Q: What does SG4 give for a (010)-oriented surface of Te3Tl2 (#15) (6.5 Å thick film) (remark: doubtful: it includes the strain energy of another functional's geometry)?
A: The surface formation energy is 0.19 J/m^2.

Q: What does DFT (PBEsol) give for the neutral V_{Cu} defect in CuMnSe4Sn (#74) (28-atom supercell, referenced to the pure elements)?
A: The defect formation enthalpy ΔHf is 0.18 eV.

Q: What does DFT (PBEsol) give for In4GaAsSb4 (Imm2)?
A: The elastic Debye temperature θD is 209.5 K.

Q: What does DFT (PBEsol) give for Sc4Y (#139)?
A: The mean atomic volume is 25.0 Å³ per atom.

Task: estimate the N12-SX result for the (100) surface of Tl2TiO3 (Pnma) (12.6 Å film).
Answer: electron affinity χ 2.12 eV

Q: What does optB86b-vdW give for a (100)-oriented surface of BiYZr (#139) (8.5 Å thick film)?
A: The density of states N(E) averaged over approximately EF ± 0.2 eV is 1.442 states/eV per atom.

Q: What does r2SCAN meta-GGA give for ordered Hg0.5Zn0.5Se0.5Te0.5 (#31)?
A: The cell parameter a is 4.295 Å, the lattice parameter b is 8.748 Å, the unit cell dimension c is 6.075 Å, the mass per unit volume is 6.875 g cm⁻³, the mean distance to the closest neighbouring atom is 2.569 Å and the shortest interatomic distance d_min is 2.473 Å.

Q: What does DFT (PBEsol) give for Cs2Li2Se4Ti (#21)?
A: The me* is 1.76 m_e.

Q: What does DFT (PBEsol) give for GeTiZr (#189)?
A: The density of states N(E) averaged over approximately EF ± 0.4 eV is 0.791 states/eV per atom and the mixing energy relative to Zr2Ge and Ti2Ge in the P-62m structure is 154.4 meV atom⁻¹.

Q: What does DFT (PBEsol) give for a (001)-oriented surface of CaCu4P2 (#136) (7.5 Å thick film)?
A: The density of states N(E) averaged over approximately EF ± 0.2 eV is 0.399 states/eV per atom.

Q: What does MS-PBEl give for SrRu2SiP (I4mm)?
A: The density of states N(E) averaged over approximately EF ± 0.4 eV is 0.430 states/eV per atom.

Task: estimate the optB88-vdW result for the Sn_{In} defect (site 7 of 7) in ordered In0.875Ga0.125P0.75As0.25 (#156) (1 of 21 replaced) (remark: doubtful: it includes the strain energy of another functional's geometry).
Answer: substitutional energy 0.71 eV

Q: What does r2SCAN meta-GGA give for Sr substituting for Rb in Rb2K2CdP2 (R-3m) (1 in 8) (remark: doubtful: the moment doesn't fit the electron count, so bands are partly filled on this k-mesh)?
A: The cell spin magnetic moment is 0.750 Bohr magnetons and the largest on-site spin moment is 0.056 Bohr magnetons.

Task: estimate the DFT (PBEsol) result for a (11-20)-oriented surface of CdPbS3Sn (#156) (8.1 Å thick film).
Answer: electron affinity χ 3.52 eV

Task: estimate the HISS result for the Ti_{Ta} defect (site 3 of 3) in C6HfTa5 (#12) (1 of 15 replaced).
Answer: density of states N(E) averaged over approximately EF ± 0.4 eV 0.207 states/eV per atom

Task: estimate the r2SCAN meta-GGA result for the Cd_{Au} defect in Au2Zr (#139) (1 of 18 replaced).
Answer: substitutional energy 1.30 eV